Simulation summary

Compound, Symmetry, Case, Functional, Result
Y2TeSe, R-3m, -, PBEsol, lattice constant a 4.142 Å; lattice constant c 20.67 Å
Bi3SbTe6, -, "Br replacing Te (site 4 of 6) in a sheet, 1 out of 12", PBE, lattice constant a 4.382 Å; lattice constant b 7.751 Å; height between the outermost atoms 7.493 Å; mean distance from the doped site to its 6 nearest neighbours 3.299 Å; change in area per atom 1.766 %
gallium arsenide (GaAs), I-4m2, "Si replacing Ga, -2% equibiaxial strain parallel to (001), Si doping level 3.7%", PBE, lattice constant a 3.997 Å; lattice constant c 5.886 Å; mean distance from the doped site to its 4 nearest neighbours 2.423 Å; change in volume per atom 0.308 %
InGa3Sb4, Pmm2, -, PBE, lattice constant a 4.468 Å; lattice constant b 8.962 Å; lattice constant c 6.308 Å; density 5.332 g/cm³; mean distance to the nearest neighbour 2.713 Å; mean distance from Ga to its 4 nearest neighbours 2.705 Å
Ge2Si, P3m1, biaxially strained by +4.5% in the (0001) plane ({111} in cubic notation), PBEsol, lattice constant a 4.138 Å; lattice constant c 9.498 Å
Bi2TiWO8, C2, -, PBE, lattice constant a 7.118 Å; lattice constant b 11.45 Å; lattice constant c 5.048 Å
strontium lanthanum aluminate (SrLaAlO4), I4mm, "N replacing O (site 2 of 3), 1 out of 20", PBEsol, lattice constant a 3.762 Å; lattice constant c 12.46 Å; mean distance from the doped site to its nearest neighbour 2.010 Å; change in volume per atom 0.617 %
hafnium diselenide (HfSe2), P-3m1, "P replacing Se, -3% equibiaxial strain parallel to (0001), P doping level 12.5%", PBE+D3(BJ), lattice constant a 3.604 Å; lattice constant c 6.022 Å; mean distance from the doped site to its 3 nearest neighbours 2.546 Å; change in volume per atom -1.850 %